Within HSE06, ScO2 (space group I4_1/amd, tetragonal) is found to have a density of states within about 0.2 eV of the Fermi energy of 0.692 states/eV per atom and an energy relative to the C2/m phase of 671.1 meV/atom.
Within LDA, PtTe2 (space group P2_1/c, monoclinic) is found to have a density of states within about 0.2 eV of the Fermi energy of 0.430 states/eV per atom.
VO2 (space group Pnnm, orthorhombic) (using the MnO2 cell parameters) was studied in PBEsol, where its density of states within about 0.2 eV of the Fermi energy equals 0.498 states/eV per atom, its spin polarisation in the vicinity of the Fermi level equals 88.04 % and its largest single-site spin moment (m_max) equals 1.015 Bohr magnetons.
Within vdW-DF-C09, ZnSnPb2Te4 (space group P4/mmm, tetragonal) (under an applied pressure of 6 GPa) is found to have a density of states within about 0.2 eV of the Fermi energy of 0.194 states/eV per atom.
Within SCAN, In2CoNiSn2 (space group R3m) (+1.6% biaxial strain in the (11-20) plane) is found to have a density of states within about 0.2 eV of the Fermi energy of 0.562 states/eV per atom.
IrWO4 (space group Cmmm, orthorhombic) ((100) in-plane biaxial strain of +1%) was studied in LDA (VWN), where its density of states within about 0.2 eV of the Fermi energy equals 0.298 states/eV per atom.
Pt2NbW (space group Cmmm, orthorhombic) was studied in r2SCAN, where its density of states within about 0.2 eV of the Fermi energy equals 0.719 states/eV per atom, its Fermi-surface average of vF equals 4.217 10⁵ m/s, its G_VRH equals 137.0 GPa, its VRH Young's modulus equals 354.1 GPa, its Poisson's ratio from the Hill-averaged bulk and shear moduli equals 0.292 and its polycrystalline longitudinal sound velocity equals 5.147 km/s.
SnBa (space group P4/mmm, tetragonal) was studied in r2SCAN (remark: doubtful), where its density of states within about 0.2 eV of the Fermi energy equals 0.446 states/eV per atom, its Fermi-surface average of vF equals 8.296 10⁵ m/s and its energy relative to the P63/mmc phase equals -47.32 meV/atom.
Within AM05, Hg4BaSb2 (space group C2/m, monoclinic) is found to have a density of states within about 0.2 eV of the Fermi energy of 0.388 states/eV per atom.
Within BEEF-vdW, In2AlPdRh2Zr3 (space group Amm2, orthorhombic) ((001) in-plane biaxial strain of +1%) is found to have a density of states within about 0.2 eV of the Fermi energy of 0.555 states/eV per atom.
Within r2SCAN, Sn2Ag3Ni3 (space group P4mm, tetragonal) ((001) in-plane biaxial strain of -1.2%) is found to have a density of states within about 0.2 eV of the Fermi energy of 0.549 states/eV per atom and an average in-plane stress (tensile positive) of -0.151 GPa.
Within TPSS, InHg2Y2 (space group P4/mbm, tetragonal) ((100) in-plane biaxial strain of -4.5%) is found to have a density of states within about 0.2 eV of the Fermi energy of 0.700 states/eV per atom.
Within LDA, PtNiNb2 (space group P2/m, monoclinic) ((001) in-plane biaxial strain of +1.5%) is found to have a density of states within about 0.2 eV of the Fermi energy of 0.992 states/eV per atom.
Within PBEsol, HgPb3Te4 (space group P4/mmm, tetragonal) (under an applied pressure of 2 GPa) (remark: doubtful: the average over energy may be far from the value at the Fermi level itself, and can even change the other way) is found to have a density of states within about 0.2 eV of the Fermi energy of 0.351 states/eV per atom.
Within LDA, IrFe4Ti (space group F-43m, cubic) (parallel spin configuration) is found to have a density of states within about 0.2 eV of the Fermi energy of 1.334 states/eV per atom, a spin polarisation in the vicinity of the Fermi level of -3.52 % and a largest single-site spin moment (m_max) of 1.583 Bohr magnetons.
Ni4MoHf5 (space group P4/mmm, tetragonal) was studied in HISS, where its density of states within about 0.2 eV of the Fermi energy equals 0.559 states/eV per atom.